Calculated properties

compound  symmetry  case  method  strain energy [meV atom⁻¹]  average in-plane normal stress (+ tensile, − compressive) [GPa]
monoclinic Ta$_{2}$W$_{5}$  No. 12  +1% (001) biaxial strain  CHGNet 0.3.0 (machine-learned potential)  1.674  1.668